First-principles data

Calculations on Ir(CH2CHCHCH2) adsorbed on Ir(111) with rev-vdW-DF2 yield a shortest iridium-iridium bond from adsorbate to surface of 2.55 Å, a longest iridium-carbon bond length in the adsorbate of 2.19 Å and an intramolecular C–C bond length of the adsorbed species of 1.43 Å.